DFT results

[r²SCAN] ScRh2Pt2In3 (#8): mixing enthalpy with respect to R-3m ScRh4In3 and R-3m ScPt4In3 = 2.560 meV atom⁻¹